compound & space group & case & method & theoretical band gap [eV] \\
\hline
rhombohedral PbCd$_{3}$SeTe$_{3}$ & #160 & - & DFT-PBEsol & 0.92 \\
monoclinic BeHgPbSe$_{4}$ & #5 & - & TM & 0.28 \\
cubic Ba$_{2}$UMnS$_{6}$ & #225 & - & N12-SX & 1.49 \\
hexagonal NpB$_{2}$ & #191 & - & DFT (LDA) & 0.00 \\
tetragonal Nb$_{8}$Tl & #139 & - & WC & 0.00 \\
Ba3CaLa2N4 & Pm & at 6 GPa & DFT-PBEsol & 0.00 \\
monoclinic Ca$_{8}$Ni$_{3}$Pt & #6 & -0.8% uniaxial strain along [001] & DFT (r2SCAN) & 0.00 \\
CdGe2O2Cl2 & C2/m & - & DFT (LDA) & 2.18 \\